Formula & Symmetry & System & Method & Result \\
\hline
TiIrRuSn & I-4m2 & - & HSE & calculated band gap 0.0 eV \\
As1 B3 In1 Sb3 & P3m1 & - & PET-MAD-S 1.6 (machine-learned potential) & lowest ω$_{opt}$(Γ) (< 0 if imaginary) 18.78 cm^-1 \\
ZrPdSi (zirconium palladium silicide) & P$\bar{6}$m2 & - & PBEsol+DMFT & largest long-lived d-shell local moment in the paramagnetic state 0.000 μB; largest instantaneous d-shell magnetic moment 0.786 μB; quasi-particle mass in units of the bare band mass 1.006 \\
Ge3 Si2 Sn1 & I$\bar{4}$m2 & +2% uniaxial strain along [001] & HSE & calculated band gap 0.8 eV \\